Calculated properties

Mo4Al2CN (P-3m1) | PBE | electronic density of states near the Fermi level (within about 0.4 eV): 0.758 states/eV per atom